When ordered GeTe₀.₅Se₀.₅ [R-3m, No. 166] is calculated with HSE06 + SOC, the intrinsic Seebeck coefficient along the a axis at 300 K is 320 μV K⁻¹, the intrinsic Seebeck coefficient along the a axis at 600 K is 148 μV K⁻¹, the intrinsic Seebeck coefficient along the a axis at 900 K is 62 μV K⁻¹, the undoped thermopower at 300 K with ∇T along c is 480 μV K⁻¹, the undoped thermopower at 600 K with ∇T along c is 233 μV K⁻¹ and the undoped thermopower at 900 K with ∇T along c is 126 μV K⁻¹.
We ran r2SCAN on MnTiHf [Imma, No. 74] and found that its mean spins by Hirshfeld partitioning (Mn) is 2.93 μB.
We ran r2SCAN on AuAg₃Sr₄ [Pmm2, No. 25] and found that its position of the lowest plasmon resonance is 7.38 eV.
When MnCs₂F₅ [P4/mmm, No. 123] is calculated with r2SCAN + SOC, the m_orb(Mn) for M ∥ a is -0.003 μB.
We ran r2SCAN+rVV10 with HSE06 band edges on cubic CsPbBr₃ (110)/AlInN₂ (100) [wurtzite (11-20)] (remark: this method missed its lab check) and found that its conduction band offset Ec(film) − Ec(substrate) is -0.28 eV.
We ran r2SCAN on InIrO4 [P2/c] and found that its iridium electric field gradient (Vzz) is -10.6 ×10²¹ V/m² and its EFG asymmetry (Ir) is 0.82.
When Cr substituting for Cu (Cr_Cu) in chalcostibite-type copper antimony diselenide is calculated with DD-RSH-CAM, the (+/0) thermodynamic transition level above the valence band edge is 0.87 eV.
When IrMgF₆ [R-3, No. 148] is calculated with r2SCAN, the absolute value of the nuclear quadrupole coupling constant of iridium is 896 MHz and the highest-frequency Ir NQR line is 448 MHz.
When vanadium substituting for Mg in Ga₂MgSiN₄ [I-42m, No. 121] (in the growth that favours it most) is calculated with r2SCAN with HSE06 band edges, the ΔHf (EF = E_VBM + Eg/2) is 0.66 eV.
We ran r2SCAN+U on RuCoCa₂O₆ [P-1, No. 2] and found that its average Bader volume of Ca is 11.5 Å³, its average Bader volume of Co is 7.4 Å³, its average Bader volume of Ru is 9.6 Å³ and its average Bader volume of O is 12.1 Å³.
We ran r2SCAN on RbCoUS3 [Cmcm] and found that its number of 4p electrons per rubidium atom in filled states is 6.0, its mean energy of the filled rubidium 4p states measured from the Fermi level is -11.92 eV, its number of 3d electrons per cobalt atom in filled states is 7.6, its mean energy of the filled cobalt 3d states measured from the Fermi level is -2.52 eV, its number of 6d electrons per uranium atom in filled states is 2.5 and its number of 5f electrons per uranium atom in filled states is 3.0.
We ran r2SCAN with HSE06's shift on amorphous Ge₄₈Se₁₈Te₃₄ (remark: a learned potential made the glass; this method failed a lab check: Tauc gap, between like materials) and found that its computed band gap energy by the Tauc method is 0.555 eV.
We ran r2SCAN on AuWNb₂ [Cmmm, No. 65] and found that its tungsten electric field gradient (Vzz) is 7.26 ×10²¹ V/m².
We ran r2SCAN+rVV10 on IrY₄Cl₅ [C2/m, No. 12] and found that its iridium electric field gradient (Vzz) is 31.2 ×10²¹ V/m², its EFG asymmetry (Ir) is 0.17, its absolute value of the nuclear quadrupole coupling constant of iridium is 616 MHz and its highest-frequency Ir NQR line is 310 MHz.
When electrons as charge carriers in PtPd₂MgO₆ [Cmmm, No. 65] is calculated with HSE06 + SOC, the largest ratio of power factor to scattering time at 300 K is 18 ×10¹⁰ W/(m K² s), the largest ratio of power factor to scattering time at 600 K is 41 ×10¹⁰ W/(m K² s) and the largest ratio of power factor to scattering time at 900 K is 57 ×10¹⁰ W/(m K² s).
When a native O interstitial (Oᵢ) in barium phosphate (Ba₃(PO₄)₂) [R-3m, No. 166] (in the growth that favours it most) is calculated with r2SCAN with HSE06 band edges, the formation energy E_f of the defect with charge +2 for a Fermi level at the top of the valence band is 1.25 eV.
We ran r2SCAN+rVV10 shifted to the HSE06 gap on AuRbPo₂ [P4/mbm, No. 127] and found that its α at 589 nm (direct transitions only) is 46 per μm.
When holes in the valence band of SnSrP [P4/nmm, No. 129] is calculated with r2SCAN + SOC (remark: The undoped crystal's own electrons and holes change the coefficient by 10 μV/K or more up to 10²¹ per cm³ at 300 K, up to 10²¹ at 600 K and up to 10²¹ at 900 K, and the second set's often at heavier doping and lower temperature too. Those values, of which some even have their sign reversed, hang on the overlap, and on giving electrons and holes the same relaxation time. r2SCAN can close a real gap. HSE06 gives these bands no gap), the S (900 K, doping 1e+18 cm⁻³) is -9 μV K⁻¹, the S (900 K, doping 1e+19 cm⁻³) is -9 μV K⁻¹ and the S (900 K, doping 1e+20 cm⁻³) is -9 μV K⁻¹.
We ran r2SCAN + SOC on Ni₂CoTa [I4/mmm, No. 139] and found that its orbital contribution to the Ta magnetic moment with spins oriented along the c axis is 0.005 μB and its Ta orbital moment for magnetization along [1 −1 0] is 0.000 μB.
We ran r2SCAN on Al₄CON₂ [I-42m, No. 121] and found that its largest component of the Pockels tensor is 0.74 pm/V, its largest EO figure of merit n³r is 7.38 pm/V and its largest n³r divided by the dielectric constant along the field is 0.80 pm/V.
When ScYSi₂O₇ [C2, No. 5] is calculated with r2SCAN, the Y RMS displacement per axis at 298 K is 0.070 angstrom, the Sc RMS displacement per axis at 298 K is 0.064 angstrom, the Si RMS displacement per axis at 298 K is 0.061 angstrom and the O RMS displacement per axis at 298 K is 0.084 angstrom.
When GaIr₂Sc₂ [Immm, No. 71] is calculated with r2SCAN, the absolute value of the nuclear quadrupole coupling constant of iridium is 794 MHz and the highest-frequency Ir NQR line is 441 MHz.
We ran r2SCAN on FeCoSi [P-3m1] and found that its number of 3d electrons per iron atom in filled states is 6.9, its mean energy of the filled iron 3d states measured from the Fermi level is -2.79 eV, its number of 3d electrons per cobalt atom in filled states is 8.0, its mean energy of the filled cobalt 3d states measured from the Fermi level is -2.56 eV, its number of 3p electrons per silicon atom in filled states is 3.0 and its mean energy of the filled silicon 3p states measured from the Fermi level is -5.16 eV.
We ran r2SCAN+rVV10 on AuFeSb₆ [C2/m, No. 12] and found that its gold electric field gradient (Vzz) is 2.77 ×10²¹ V/m², its EFG asymmetry (Au) is 0.16, its absolute value of the nuclear quadrupole coupling constant of gold is 36.6 MHz and its highest-frequency Au NQR line is 18.4 MHz.